| Formula | Symmetry | Functional | Average distance from Ta to its 14 nearest neighbors [angstrom] |
|---|---|---|---|
| W₅NbTa₃ | Imm2 | DFT-r2SCAN | 2.988 |
| Zr5Ta3Rh | Imm2 | DFT-r2SCAN | 3.143 |
| NiRhVTa₅ | Pmm2 | DFT-r2SCAN | 2.931 |